Calculated properties

- cubic ZnO₂, -3% uniaxial strain along [111]: hybrid DFT (HSE06) volume per atom 9.7 A^3/atom
- Ca₂Sb₂O₇ [P2₁]: HLE17 (remark: doubtful) orientationally averaged effective hole mass (harmonic average) 3.569 m_0
- YCo₂P₂ [I4/mmm]: PET-OMat-S (machine-learned potential) (remark: without LO-TO splitting) top zone-centre optical mode 372 1/cm
- Mo₄Ru₃Al [Pmmm]: DFT (LDA) DOS within ~0.2 eV of E_F 1.160 states/eV per atom